| Crystal | Symmetry | Case | Method | Remark | Result |
|---|---|---|---|---|---|
| Ag2CdGeS4 | Pmn21 | Fe substituting for Ag, 1 in 8 | r²SCAN+rVV10 | doubtful: it includes the strain energy of another functional's geometry | energy of substitution 0.30 eV |
| Al$_2$CS | I$\bar{4}$2d | (110) surface, 7.1 Å thick layer | HSE06 hybrid DFT | - | mean distance to the closest neighbouring atom 1.978 Å; film thickness measured between the outermost atomic centers 5.636 Å; smallest interatomic separation 1.835 Å |
| Pd6Au3In2Sb | Immm | (001) surface, 12.9 Å film | EV93 | - | density of states within about 0.2 eV of the Fermi energy 0.426 states/eV per atom |
| Hf5BN4 | I4/m | - | r²SCAN+D3(BJ) | - | density of states within about 0.4 eV of the Fermi energy 0.234 states/eV per atom |
| MgPb$_4$S$_4$Se | Imm2 | (100) surface, 4.1 Å thick layer | mBEEF | - | electron affinity 2.99 eV |
| Ti2AlO5 | Cmcm | - | SevenNet-0 (machine-learned potential) | - | K$_0$ 177 GPa |
| GdPd2In | Fm-3m | (110) surface, 7.1 Å film | HSE06 hybrid DFT | doubtful: it includes the strain energy of another functional's geometry | surface energy per unit area 0.94 J/m² |
| TiNi$_4$P$_2$ | P4$_2$/mnm | (001) surface, 8.8 Å thick layer | DFT-LDA | doubtful: it includes the strain energy of another functional's geometry | surface energy per unit area 2.44 J/m² |